compound & space group & method & result \\
\hline
AcV3O9 & C2221 & r2SCAN & O 2p orbital occupancy per atom 4.7; mean energy of the filled oxygen 2p states measured from the valence band edge -2.11 eV \\
hafnium cobalt ruthenium carbide (HfCoRu$_2$C) & #123 & r2SCAN & Hf 5d orbital occupancy per atom 2.8; occupied Hf 5d band centre relative to E$_F$ -3.29 eV; Co 3d orbital occupancy per atom 7.7; occupied Co 3d band centre relative to E$_F$ -2.35 eV; Ru 4d orbital occupancy per atom 7.1; occupied Ru 4d band centre relative to E$_F$ -3.15 eV \\
scandium niobium carbide (Sc$_5$NbC$_4$) & #12 & r2SCAN & Sc 3d orbital occupancy per atom 1.7; Nb 4d orbital occupancy per atom 3.8; C 2p orbital occupancy per atom 3.4; occupied C 2p band centre relative to E$_F$ -2.37 eV \\
Zn-Al compound ZnAl & #166 & r2SCAN & Zn 3d orbital occupancy per atom 10; occupied Zn 3d band centre relative to E$_F$ -7.94 eV; Al 3p orbital occupancy per atom 2.4; occupied Al 3p band centre relative to E$_F$ -4.61 eV \\
TiTa3N4 & Pm-3m & r2SCAN & Ti 3d orbital occupancy per atom 2.6; occupied Ti 3d band centre relative to E$_F$ -3.61 eV; Ta 5d orbital occupancy per atom 3.3; occupied Ta 5d band centre relative to E$_F$ -4.97 eV; N 2p orbital occupancy per atom 4.2; occupied N 2p band centre relative to E$_F$ -6.75 eV \\
Au$_3$O$_2$(CO$_3$)$_2$ & #14 & r2SCAN & Au 5d orbital occupancy per atom 9.0; mean energy of the filled gold 5d states measured from the valence band edge -4.35 eV; C 2p orbital occupancy per atom 1.4; mean energy of the filled carbon 2p states measured from the valence band edge -7.88 eV; O 2p orbital occupancy per atom 4.7; mean energy of the filled oxygen 2p states measured from the valence band edge -5.17 eV \\
Y3Rh4Ga2 & C2/m & r2SCAN & Y 4d orbital occupancy per atom 1.9; occupied Y 4d band centre relative to E$_F$ -2.37 eV; Rh 4d orbital occupancy per atom 8.4; occupied Rh 4d band centre relative to E$_F$ -2.44 eV; Ga 4s orbital occupancy per atom 1.2; occupied Ga 4s band centre relative to E$_F$ -7.08 eV \\
lanthanum tungsten nitride (LaWN$_3$) & #38 & r2SCAN & N 2p orbital occupancy per atom 4.0; occupied N 2p band centre relative to E$_F$ -3.04 eV \\
FrGa(SeO$_4$)$_2$ & #12 & r2SCAN & Ga 4s orbital occupancy per atom 0.5; mean energy of the filled gallium 4s states measured from the valence band edge -7.24 eV; Ga 4p orbital occupancy per atom 0.8; mean energy of the filled gallium 4p states measured from the valence band edge -5.27 eV; Se 4p orbital occupancy per atom 1.4; mean energy of the filled selenium 4p states measured from the valence band edge -5.33 eV \\
barium nickel silicide (Ba$_2$NiSi$_3$) & #69 & r2SCAN & Ba 5p orbital occupancy per atom 6.0; occupied Ba 5p band centre relative to E$_F$ -13.45 eV; Ni 3d orbital occupancy per atom 9.0; occupied Ni 3d band centre relative to E$_F$ -1.53 eV; Si 3p orbital occupancy per atom 3.4; occupied Si 3p band centre relative to E$_F$ -2.51 eV \\
MgCd3O4 & P-43m & r2SCAN & Cd 4d orbital occupancy per atom 9.9; mean energy of the filled cadmium 4d states measured from the valence band edge -6.31 eV; O 2p orbital occupancy per atom 5.4; mean energy of the filled oxygen 2p states measured from the valence band edge -1.69 eV \\
Sn$_4$SeBr$_6$ & #8 & r²SCAN+rVV10 & Sn 5s orbital occupancy per atom 1.9; mean energy of the filled tin 5s states measured from the valence band edge -5.21 eV; Sn 5p orbital occupancy per atom 1.5; Se 4p orbital occupancy per atom 4.6; mean energy of the filled selenium 4p states measured from the valence band edge -1.65 eV; Br 4p orbital occupancy per atom 5.3 \\